{"compound": "Ni2Ga3", "space_group": "P-3m1", "method": "DFT (r2SCAN)", "calculated band gap [eV]": 0.00}
{"compound": "TaNbMo2", "space_group": "Fm-3m", "method": "DFT (r2SCAN)", "remark": "without LO-TO splitting", "highest zone-center phonon frequency [cm⁻¹]": 248}